DFT results

r2SCAN with HSE06 band edges gives Ba-site Fe in barium nitride hydride (R-3m) (growth conditions giving the lowest defect formation energy) a ΔE_f(q = +4) with the Fermi energy at the VBM of -3.10 eV, a ΔE_f(q = +3) with the Fermi energy at the VBM of -2.17 eV, a ΔE_f(q = +2) with the Fermi energy at the VBM of -0.31 eV and a ΔE_f(q = +1) with the Fermi energy at the VBM of 0.20 eV.

r2SCAN with HSE06 band edges gives the O self-interstitial in TlLi5O4 (P42/nmc) (growth conditions giving the lowest defect formation energy) a ΔE_f(q = +1) with the Fermi energy at the VBM of 0.78 eV.

r2SCAN with HSE06 band edges predicts that O-site Cl in Cu2BaO2 (I41/amd) (growth conditions giving the lowest defect formation energy) has a ΔE_f(q = +1) with the Fermi energy at the VBM of 1.22 eV.

r2SCAN with HSE06 band edges predicts that the Ge self-interstitial in cubic indium germanate (growth conditions giving the lowest defect formation energy) (remark: further charges may be stable) has a ΔE_f(q = +2) with the Fermi energy at the VBM of -1.50 eV.

r2SCAN+rVV10 with HSE06 band edges predicts that Zn-site Mn in ordered ZnTe0.25Se0.75 (R3m) (3a position (0, 0, 0.49), optimal growth conditions for forming this defect) has a ΔE_f(q = 0) with the Fermi energy at the VBM of 0.10 eV.

r2SCAN with HSE06 band edges predicts that Ba-site Pr in double perovskite barium magnesium tungstate (Fm-3m) (growth conditions giving the lowest defect formation energy) (remark: further charges may be stable) has a ΔE_f(q = +1) with the Fermi energy at the VBM of -3.07 eV and a ΔE_f(q = 0) with the Fermi energy at the VBM of 0.57 eV.

r2SCAN with HSE06 band edges gives interstitial Ti in Ruddlesden–Popper Sr3Ti2O7 (I4/mmm) (in the growth that favours it most) (remark: further charges may be stable) a ΔE_f(q = +2) with the Fermi energy at the VBM of -3.93 eV, a ΔE_f(q = +1) with the Fermi energy at the VBM of -0.49 eV and a ΔE_f(q = 0) with the Fermi energy at the VBM of 2.94 eV.

r2SCAN+rVV10 with HSE06 band edges predicts that Sn-site In in ordered Sn0.125Ge0.875Te (R3m) (growth conditions giving the lowest defect formation energy) has a ΔE_f(q = 0) with the Fermi energy at the VBM of 0.48 eV and a ΔE_f(q = -1) with the Fermi energy at the VBM of 0.48 eV.

r2SCAN+rVV10 with HSE06 band edges gives Si on Sb's site in SrSb2F12 (P-1) (in the growth that favours it most) (remark: further charges may be stable) a ΔE_f(q = 0) with the Fermi energy at the VBM of 0.44 eV and a ΔE_f(q = -1) with the Fermi energy at the VBM of 4.56 eV.

r2SCAN+rVV10 with HSE06 band edges predicts that Mg on Cu's site in CuC2N3 (Cmcm) (in equilibrium with the phases into which the crystal would decompose) has a ΔE_f(q = +1) with the Fermi energy at the VBM of -0.77 eV.

r2SCAN with HSE06 band edges gives Zn-site Al in ordered Cd0.5Zn0.5O (Pna21) (growth conditions giving the lowest defect formation energy) (remark: further charges may be stable; Its formation energy is below zero at every Fermi level, so either the crystal takes up this defect in bulk, or a competing phase that would limit it isn't listed) a ΔE_f(q = 0) with the Fermi energy at the VBM of -0.48 eV.

r2SCAN+rVV10 with HSE06 band edges predicts that Cu-site Mn in CuKS (Pnma) (growth conditions giving the lowest defect formation energy) has a ΔE_f(q = +1) with the Fermi energy at the VBM of 0.78 eV.